Simulation summary

When RbNb5O13 [Pbcm] is calculated with r²SCAN, the elongation of the equilibrium morphology is 1.07, the flatness of the Wulff construction is 1.33, the dominant facet family's share of the equilibrium crystal shape (ECS) area is 33 %, the area-averaged γ of the equilibrium crystal shape (ECS) is 0.74 J m⁻² and the ΔEf (5 nm particle) is -2.787 eV atom⁻¹.
We ran r²SCAN on Ti₄Al₂C₃ [P-3m1, trigonal] and found that its formation energy is -0.78 eV atom⁻¹.
We ran HSE06 on CuAu-ordered GaAlN2 [P-4m2] and found that its V/N is 10.9 A^3/atom.
When KMo₂(PO₄)₃ [Pbcn, orthorhombic] is calculated with r2SCAN+U, the V/N is 13.3 A^3/atom.
When AgHgCdGaS₄ [Pc, monoclinic] is calculated with r²SCAN, the bulk modulus K is 62 GPa.
When FeAs2O4 [P42/mbc] is calculated with r2SCAN+U, the shear modulus G is 25 GPa and the Young's modulus is 65 GPa.
We ran r2SCAN+rVV10 on the (010) surface of Pb3Ti2W2O13 [Fmm2] and found that its IE (semilocal DFT) is 8.28 eV and its CBM depth below vacuum (semi-local functional) is 7.18 eV.
We ran r²SCAN on Rb₂CuP [Pnma, orthorhombic] and found that its formation energy is -0.35 eV atom⁻¹.
We ran r²SCAN on MgGa₄GeP₆ [C222, orthorhombic] and found that its calculated density is 3.73 g/cc, its ΔE vs. competing phases is 25 meV/atom and its energy of cohesion is 3.57 eV atom⁻¹.
When Nb₂ZnAl₇ [Amm2, orthorhombic] is calculated with r²SCAN, the calculated band gap Eg is 0.00 eV.
We ran r2SCAN+rVV10 on SrYSb [P4/nmm, tetragonal] (remark: the magnetic order is undecided) and found that its maximum magnetic moment on an individual atom is 0.51 Bohr magnetons, its net magnetization is 0.14 T, its magnitude of the spin polarization at the Fermi level is 67 % and its lowest energy among non-FM spin configurations, referenced to FM is 0.0 meV per magnetic atom.
When a neutral N-site vacancy in CuZn₁₉SnGe₁₉N₄₀ [P1, triclinic] is calculated with r²SCAN, the net magnetic moment of the vacancy supercell relative to the pristine supercell is -1.22 Bohr magnetons.
When an YHf₂WRe₅(101) slab [Cmcm, orthorhombic] is calculated with r²SCAN, the specific surface energy is 2.92 J m⁻².
We ran r²SCAN on RbHf₆N₇ [R3m, rhombohedral] and found that its net magnetization is 0.00 μB per atom.
When an ErScNi(012) slab [Pnma, orthorhombic] (non-spin-polarized) is calculated with r²SCAN, the vacuum work function is 3.24 eV.
We ran r²SCAN on RbKHfO₂(O₂) [P2₁/c, monoclinic] and found that its V/N is 17.1 A^3/atom.